Computed values

1. wurtzite-type AlN with lithium substituted on 2.08% and titanium on 4.17% of the cation sites, stress-free, one quasi-random Al45Ti2LiN48 cell, uniform polarization reversal through the layered hexagonal structure: LDA (remark: not checked against measurements) polarisation switching barrier 144.2 meV per formula unit, relative energy of the reversed state (initial state = 0, dopants not redistributed) -1.1 meV per formula unit, switched charge density along c divided by two (Ps) 133.6 μC cm⁻²
2. wurtzite GaN with Ca on 25% of the cation sites and Ge on 25% of the cation sites, stress-free, one quasi-random Ga24Ca12Ge12N48 cell, uniform polarization reversal through the layered hexagonal structure: LDA (remark: not checked against measurements) polarisation switching barrier 311.5 meV per formula unit, relative energy of the reversed state (initial state = 0, dopants not redistributed) 7.1 meV per formula unit, switched charge density along c divided by two (Ps) 120.7 μC cm⁻²